{"formula": "CaRuFeGe2", "sg": "I-4m2", "xc": "LDA", "magnetization M [μB/atom]": 0.29}
{"formula": "PtCo2FeN", "sg": "P4/mmm", "case": "under 12 GPa pressure", "xc": "GGA-PBEsol", "magnetization M [μB/atom]": 1.15}
{"formula": "MnCaF6", "sg": "C2/m", "xc": "r2SCAN+SOC", "magnetization M [μB/atom]": 0.37}
{"formula": "Pt6MoNb", "sg": "P4/mmm", "xc": "r²SCAN", "magnetization M [μB/atom]": 0.38}